First-principles data

According to r2SCAN-L, a neutral Pt-on-Nb antisite (site 2 of 6) in Nb14RuPt (Cmmm) (32-atom cell) has a density of states within about 0.4 eV of the Fermi level of 0.859 states/eV per atom.